First-principles data

* TiPtS$_{2}$Se$_{2}$ (space group P3m1), ε_[1-100] = -3%, uniaxial: HSE06+D3(BJ) (remark: doubtful) calculated minimum vertical band gap 0.483 eV
* GaB$_{2}$N$_{2}$P (space group I-4m2), biaxially strained by -1.5% in the (110) plane: DD-r2SCANH calculated minimum vertical band gap 1.971 eV
* Mg$_{2}$Hg$_{4}$Se$_{5}$Te (space group P3m1), in the Mg$_{2}$Cd$_{4}$Se$_{5}$Te lattice: HISS calculated minimum vertical band gap 0.386 eV
* ordered AlP$_{0.25}$As$_{0.75}$ (space group P-4m2), biaxially strained by +3% in the (001) plane: PBE0 calculated minimum vertical band gap 2.599 eV
* sodium indium telluride NaInTe$_{2}$ (space group I-42d): optB88-vdW calculated minimum vertical band gap 1.170 eV
* cesium rubidium thallium chloride Cs$_{2}$RbTlCl$_{4}$ (space group I4/mmm), ε_[001] = -2%, uniaxial: r2SCAN0 calculated minimum vertical band gap 5.942 eV, E(ε) − E(0) 2.160 meV/atom, σ$_{uniaxial}$ (tensile > 0) -0.861 GPa
* AgNCO (space group Cmcm), biaxially strained by +2% in the (100) plane: rVV10 calculated minimum vertical band gap 1.868 eV
* In$_{2}$Al$_{5}$As$_{4}$P$_{3}$ (space group R3m): optB88-vdW calculated minimum vertical band gap 0.940 eV